PdCuZn2 [Pmmn] was studied in vdW-DF2, where its volume per atom equals 15.3 Å^3/atom. As1 K2 Li4 Sb1 [No. 25] was studied in PBEsol+D3, where its volume per atom equals 24.1 Å^3/atom. Ag1 Zn4 [No. 12] was studied in DFT-PBEsol, where its volume per atom equals 14.5 Å^3/atom. Ag1 Cu1 Ru1 Ta1 [No. 47] was studied in HISS, where its volume per atom equals 14.8 Å^3/atom. Ag1 Cu1 In4 [No. 123] was studied in DFT (LDA), where its volume per atom equals 21.4 Å^3/atom. Within DFT-HSE06, Ir1 Rh3 Sn2 Ti2 [No. 21] is found to have a density of electronic states g(E) within roughly 0.4 eV on either side of the Fermi level of 0.199 states/eV per atom, a highest Γ-point phonon frequency of the simulation cell of 309.9 1/cm and an energy of mixing ΔE_mix (reference states: TiRh2Sn and TiIr2Sn, both in space group I4/mmm) of -6.937 meV/atom. Within SevenNet-0 (machine-learned potential), Bi2 Pd1 Pt2 [No. 166] (-2% biaxial strain in the (0001) plane) is found to have an E_strain of 6.417 meV/atom and an avg. in-plane stress (+ = tension) of -2.353 GPa. Within MACE-MPA-0 (machine-learned potential), AlPSe4 [I-4] is found to have a lowest optical phonon frequency at Γ (imaginary shown as negative) of 50.04 1/cm. Within SevenNet-l3i5 (machine-learned potential), Cu2 Ga1 In1 S2 Se2 [No. 42] is found to have a formation enthalpy of -0.50 eV atom⁻¹. Cu4 Mg1 Nb1 [No. 216] was studied in vdW-DF-cx, where its theoretical band-gap energy equals 0.00 eV. Within DFT-r2SCAN, C8 Si7 Sn1 [No. 160] is found to have a lattice constant a of 3.140 Å, a unit cell dimension c of 61.88 Å, a density ρ of 3.879 g cm⁻³ and a mean nearest-neighbour (NN) spacing of 1.893 Å. C1 Fe3 Pd1 [No. 221] was studied in rSCAN, where its magnetic moment per atom equals 1.74 Bohr magnetons per atom. Within DFT-HSE06, Al6 Ir1 Rh1 Ti1 [No. 99] is found to have a density of electronic states g(E) within roughly 0.2 eV on either side of the Fermi level of 0.407 states/eV per atom. As3 In8 P4 Sb1 [No. 156] was studied in PET-MAD-S 1.6+D3(BJ) (machine-learned potential), where its polycrystalline shear modulus in the Voigt-Reuss-Hill approximation equals 26.33 GPa, its Young's modulus E in the Hill approximation equals 68.96 GPa, its single-crystal elastic constant C11 equals 96.44 GPa, its single-crystal elastic constant C12 equals 45.71 GPa, its single-crystal elastic constant C13 equals 34.84 GPa and its single-crystal elastic constant C33 equals 119.0 GPa. Within DFT-r2SCAN, Al3 Ga1 N6 Sc2 [No. 156] is found to have a lattice constant a of 3.000 Å, a unit cell dimension c of 14.60 Å, a density ρ of 4.736 g cm⁻³ and a mean nearest-neighbour (NN) spacing of 2.094 Å. Within PBEsol+U, Mg1 O5 Zn4 [No. 119] is found to have a volume per atom of 10.9 Å^3/atom. Within MACE-MPA-0 (machine-learned potential), Fe1 Nb1 Ni1 Si2 [No. 119] (on the lattice of ZrFeNiSi2) (remark: without LO-TO splitting) is found to have a highest phonon wavenumber at q = 0 (without LO–TO splitting) of 429 1/cm. Within DFT-r2SCAN, Ba1 In2 O4 [No. 141] is found to have an electron band mass of 0.31 m_0. Within GFN1-xTB (tight binding), 3R-NbSe2 (+1% biaxial strain in the (0001) plane, other dimensions held) (remark: doubtful: it relaxed to a cell whose proportions differ from the given one's by over 8%) is found to have a density of electronic states g(E) within roughly 0.2 eV on either side of the Fermi level of 1.538 states/eV per atom, an average vF of 1.141 10⁵ m/s, an E_strain of 1.688 meV/atom and an avg. in-plane stress (+ = tension) of 1.202 GPa. B5 N2 P2 Sb1 [No. 160] was studied in optB88-vdW, where its volume per atom equals 10.9 Å^3/atom. Br2 H1 Y1 [No. 194] (+2.4% biaxial strain in the (0001) plane, other dimensions held) was studied in rSCAN, where its theoretical band-gap energy equals 3.95 eV. Within DFT (LDA), ZrAgIn2 [P4/mmm] (remark: without LO-TO splitting) is found to have a highest phonon wavenumber at q = 0 (without LO–TO splitting) of 205 1/cm. Cu1 Mg2 Pt1 [No. 65] (on the lattice of Mg2PtPd) was studied in r2SCAN+SOC, where its density of electronic states g(E) within roughly 0.2 eV on either side of the Fermi level equals 0.318 states/eV per atom. Within PBE0, Br1 Cl2 Cs1 [No. 166] (remark: without LO-TO splitting) is found to have a highest phonon wavenumber at q = 0 (without LO–TO splitting) of 281 1/cm. Si1 Zn5 [No. 189] was studied in DFT-HSE06, where its theoretical band-gap energy equals 0.00 eV. Cu2 Ga1 In1 S4 [No. 82] (-0.75% uniaxial strain along [110]) was studied in DFT-HSE06, where its theoretical lowest direct bandgap equals 1.725 eV, its E_strain equals 0.294 meV/atom and its axial stress under uniaxial loading (tensile positive) equals -0.634 GPa. Within DFT-PBEsol, Cs1 Ir1 Se2 [No. 164] is found to have a Debye temperature (elastic) of 235.4 K. Within DFT-HSE06, As1 Au1 B1 P1 [No. 25] is found to have a theoretical band-gap energy of 0.00 eV. Within DFT-r2SCAN, Ag2 Au1 Se4 Ti1 Tl1 [No. 111] (remark: without LO-TO splitting) is found to have a highest phonon wavenumber at q = 0 (without LO–TO splitting) of 307 1/cm. Within DFT (LDA), C54 TiGe2 (-2% biaxial strain in the (100) plane) (remark: without LO-TO splitting) is found to have a highest phonon wavenumber at q = 0 (without LO–TO splitting) of 352 1/cm. Within DFT-r2SCAN, Ca1 Cd1 Cu1 La1 [No. 216] is found to have a volume per atom of 26.3 Å^3/atom. Within DFT-HSE06, Ge1 S1 Sn1 Te1 [No. 8] is found to have a theoretical band-gap energy of 0.69 eV.